Calculated properties

Within HSE06, NpCuNO (#129) is found to have a density of states within about 0.2 eV of the Fermi level of 0.010 states/eV per atom and a largest spin moment on one atom of 2.656 μB. Within r2SCAN, YRu (Pm-3m) (-0.75% uniaxial strain along [111]) is found to have a volume of 19.5 Å³/atom. ZrSeTe (#12) (-1.6% strain applied along the [010] axis) was studied in vdW-DF-cx, where its density of states within about 0.2 eV of the Fermi level equals 0.159 states/eV per atom. B2 PtAl was studied in PBEsol (remark: without LO-TO splitting), where its top optical phonon equals 226 cm-1. Within PET-OMat-S (machine-learned potential), La4PdPS2 (P2/m) is found to have an energy of formation of -1.64 eV/atom. Within HSE06+D3(BJ), Sc2CF2 (#166) (under +0.75% shear between [11-20] and [0001]) is found to have a calculated band gap of 1.84 eV. Within r2SCAN, K6OSe2 (#164) is found to have a hole mass (harmonic mean over directions) of 1.652 m_e and a median energy of the optical transitions of 6.094 eV. Hf4Pd5In (P4/mmm) was studied in PBEsol, where its lowest optical phonon at the zone centre (negative if imaginary) equals 33.11 cm⁻¹. Within PET-MAD-S 1.6 (machine-learned potential), lanthanum gallium telluride (La2GaTe) (#166) is found to have an elastic Debye temperature of 189.4 K. Within PET-OMat-S (machine-learned potential), CaCu3InS4 (Ama2) is found to have a volume of 19.9 Å³/atom. Within r2SCAN+rVV10, PbTl2Se2O8 (#166) is found to have an energy of formation of -1.02 eV/atom. intermetallic Hf3Pd2Al3 (#189) was studied in HSE03, where its volume equals 18.4 Å³/atom. CrBr2 (C2/m) was studied in LDA, where its volume equals 24.1 Å³/atom. intermetallic Hf4NbGa3 (#139) was studied in MACE-MPA-0 (machine-learned potential), where its elastic constant C44 equals 70.89 GPa, its Poisson's ratio (Hill average) equals 0.381, its longitudinal speed of sound in a polycrystal equals 4.090 km/s, its transverse speed of sound in a polycrystal equals 1.792 km/s and its elastic Debye temperature equals 227.0 K. Within LDA, barium cobalt germanide (BaCo2Ge) (#194) is found to have a net moment of 0.29 μB/atom. Within r2SCAN, La8P2Te4SeS (#12) is found to have an energy of formation of -2.02 eV/atom.